DFT results

We ran DFT (r2SCAN) on monoclinic Rb2K3AtO6 (space group C2/m) and found that its formation energy is -1.26 eV per atom.
When orthorhombic La2Ge2Bi (space group Cmmm) is calculated with r2SCAN+rVV10, the formation energy is -0.94 eV per atom.
We ran DFT (r2SCAN) on orthorhombic Cu8Au4In (space group Pmm2) and found that its formation energy is 0.01 eV per atom.
We ran r2SCAN+rVV10 on monoclinic Cs2SnS14 (space group P21/c) and found that its formation energy is -0.42 eV per atom.
We ran DFT (r2SCAN) on tetragonal Sr2Pd4Ga3Si (space group P-4m2) and found that its formation energy is -0.73 eV per atom.
When monoclinic K2CaCu6O2(AsO4)4 (space group C2) is calculated with DFT (r2SCAN), the formation energy is -1.40 eV per atom.
We ran DFT (r2SCAN) on Au3Sb2 (space group R-3m) and found that its formation energy is 0.00 eV per atom.
We ran DFT (r2SCAN) on YCuZn (space group P-6m2) and found that its formation energy is -0.33 eV per atom.
We ran DFT (r2SCAN) on monoclinic BaLa2F8 (space group C2/m) and found that its formation energy is -4.33 eV per atom.
We ran DFT (r2SCAN) on La2CuPtO6 (space group C2/m) and found that its formation energy is -2.25 eV per atom.
When tetragonal Ag15ZnIn4 (space group P4/mmm) is calculated with DFT (r2SCAN), the formation energy is -0.04 eV per atom.
We ran DFT (r2SCAN) on cubic ScFe5 (space group F-43m) and found that its formation energy is -0.04 eV per atom.
We ran DFT (r2SCAN) on hexagonal Tb3CuGeSe7 (space group P63) and found that its formation energy is -1.50 eV per atom.
We ran DFT (r2SCAN) on monoclinic Ca3Al2N4 (space group C2/m) and found that its formation energy is -1.31 eV per atom.
When orthorhombic HfAsTe (space group Immm) is calculated with DFT (r2SCAN), the formation energy is -0.90 eV per atom.
When YZn5Ga2 (space group Immm) is calculated with DFT (r2SCAN), the formation energy is -0.27 eV per atom.